Simulation summary

At the RPBE on rescaled rev-vdW-DF2 geometries level, Pt(111) with subsurface interstitial O (2 O adatoms per cell (4.2 nm⁻²), the most weakly bound one moved to its preferred site between 2.15 and 4.3 Å deep while the rest remain adsorbed) (remark: the same calculation in rev-vdW-DF2 missed its lab check on pure metals) shows an energy relative to adsorbed O of 2.33 eV.